Computed values

According to LAK on r2SCAN geometries, an O atom (bonded to 1 In, 1 Ga and 2 Zn; 3.97 Å from the defect) at an O vacancy holding one H (charge -1; as H on metal; the missing O was bonded to 2 In, 1 Ga and 1 Zn; nearest metals Zn at 2.0 Å, Ga at 2.1 Å, In at 2.3 Å, In at 2.5 Å and In at 3.2 Å) in amorphous mixed oxide of indium, gallium and zinc in the atomic proportions 3:1:1 (remark: such values missed their lab check; a learned potential made the glass; it may ionize in a larger cell; metals trap two of the electrons, and in HSE06 such forms are almost never as stable as charge +1) has a ¹⁷O quadrupole coupling C_Q (eQV_zz/h) of 2.64 MHz. According to r2SCAN with semicore states, an O atom (bonded to 3 In at 2.11 to 2.13 Å) in amorphous In-Zn oxide (In:Zn = 2:1) (defect-free, quenched sample 8) (remark: such values missed their lab check; a learned potential made the glass) has a ¹⁷O quadrupole coupling C_Q (eQV_zz/h) of 3.09 MHz.